First-principles data

Ni3Ga2Al2 in #139, (110) surface, ISPIN = 1
functional: DFT-r2SCAN
E_surf: 1.18 J/m²

C40 niobium digermanide, (11-21) surface
functional: r²SCAN+rVV10
E_surf: 1.76 J/m²

FeCoP2 in #11, (101) surface, ISPIN = 1
functional: DFT-r2SCAN
E_surf: 1.89 J/m²

NaAgBeSiS4 in #20, (111) surface
functional: DFT-r2SCAN
remark: may be polar
E_surf: 0.35 J/m²

SrY4Si3O13 in #1, (1-10) surface
functional: DFT-r2SCAN
E_surf: 1.27 J/m²

Mg23GeN16 in #1, (100) surface
functional: DFT-r2SCAN
E_surf: 1.30 J/m²

BeGeAs2 in Pna21, (110) surface
functional: DFT-r2SCAN
E_surf: 0.83 J/m²

KWO3 in Pn-3, (111) surface
functional: r²SCAN+rVV10
E_surf: 0.85 J/m²

Cd6GeTe8 in #216, (110) surface
functional: r²SCAN+rVV10
E_surf: 0.24 J/m²

LaSc3Se6 in #11, (30-1) surface
functional: DFT-r2SCAN
E_surf: 0.47 J/m²

Ti2ZnO in P63/mmc, (10-10) surface
functional: DFT-r2SCAN
E_surf: 1.42 J/m²

Pt4ZnGa4Si3 in P-43m, (221) surface
functional: DFT-r2SCAN
E_surf: 1.13 J/m²

Al7Te10 in #155, (11-20) surface
functional: r²SCAN+rVV10
E_surf: 0.30 J/m²

KCoGa6 in #123, (101) surface
functional: r²SCAN+rVV10
E_surf: 0.91 J/m²

K2Pt2V2OS7 in #31, (100) surface
functional: r²SCAN+rVV10
E_surf: 0.21 J/m²

Ta3MoNi2 in #42, (100) surface, ISPIN = 1
functional: DFT-r2SCAN
E_surf: 2.99 J/m²